Simulation summary

PBE0 gives RbBrF4 (space group I4/mcm) a calculated VBM–CBM gap of 6.1 eV. DFT-HSE06 gives ZrTeSe (space group P3m1) a calculated VBM–CBM gap of 0.2 eV. DFT-HSE06 gives LiAgF4 (lithium silver fluoride) (space group C2/m) a calculated VBM–CBM gap of 2.9 eV. DFT-HSE06 gives SrTiB2O6 (space group R-3) a calculated VBM–CBM gap of 4.8 eV.